Simulation summary

[PET-MAD-S 1.6 (machine-learned potential)] LaYGa2Al2 in P-3m1, (11-20) surface, 6.4 Å film: surface energy = 1.39 J/m2
[r2SCAN] Co2Ni3Pd2 in Imm2: net moment = 0.98 μB/atom